Computed values

1. SnGeSe2 (Pmc21): AMSET (on r2SCAN's bands) electron drift mobility in the PV cell 100.3 cm²/Vs, hole mobility μ_p in the solar cell 48.1 cm²/Vs
2. Ca4Mg3CdAs4I4 (P-3m1), light: 450, lifetime: 1, gap: HSE06, bands: semilocal: AMSET (on r2SCAN's bands) electron drift mobility in the PV cell 62.9 cm²/Vs, hole mobility μ_p in the solar cell 22.9 cm²/Vs
3. Ca2MgZnAs2Cl2 (R3m): AMSET (on r2SCAN's bands) electron drift mobility in the PV cell 149.3 cm²/Vs, hole mobility μ_p in the solar cell 34.4 cm²/Vs
4. MgCd2TeSe2 (I-4m2), light: lamp, lifetime: 1, gap: HSE06, bands: semilocal: AMSET (on r2SCAN's bands) electron drift mobility in the PV cell 303.4 cm²/Vs, hole mobility μ_p in the solar cell 49.7 cm²/Vs
5. CuMg2AlTe4 (I-4), light: 450, lifetime: 1, gap: G0W0, bands: semilocal: AMSET (on r2SCAN's bands) electron drift mobility in the PV cell 462.1 cm²/Vs, hole mobility μ_p in the solar cell 49.8 cm²/Vs
6. CdZn3Si4As8 (P-4), light: 638, lifetime: 1, gap: HSE06, bands: semilocal, shift: 0.16: AMSET (on r2SCAN's bands) (remark: with an input set by hand) electron drift mobility in the PV cell 829.2 cm²/Vs, hole mobility μ_p in the solar cell 411.5 cm²/Vs
7. Ba3CdZnSc2As2O5 (I-4m2), light: sun, lifetime: 1, gap: HSE06, bands: semilocal: AMSET (on r2SCAN's bands) electron drift mobility in the PV cell 61.1 cm²/Vs, hole mobility μ_p in the solar cell 24.8 cm²/Vs
8. Zn2GaAlSb2Se2 (P21), light: sun, lifetime: 1, gap: HSE06, bands: semilocal: AMSET (on r2SCAN's bands) electron drift mobility in the PV cell 523.8 cm²/Vs, hole mobility μ_p in the solar cell 84.2 cm²/Vs
9. Cs3YBi2Se6 (C2/m), light: 520, lifetime: 1, gap: G0W0, bands: semilocal: AMSET (on r2SCAN's bands) electron drift mobility in the PV cell 9.0 cm²/Vs, hole mobility μ_p in the solar cell 6.8 cm²/Vs
10. MgSb2S4 (Pbam): AMSET (on r2SCAN's bands) electron drift mobility in the PV cell 48.8 cm²/Vs, hole mobility μ_p in the solar cell 9.4 cm²/Vs
11. crocoite (lead chromate), light: 405, lifetime: 1, gap: HSE06, bands: semilocal: AMSET (on r2SCAN's bands) electron drift mobility in the PV cell 5.7 cm²/Vs, hole mobility μ_p in the solar cell 5.0 cm²/Vs
12. In13P11S3 (Cc): AMSET (on r2SCAN's bands) electron drift mobility in the PV cell 946.7 cm²/Vs, hole mobility μ_p in the solar cell 16.0 cm²/Vs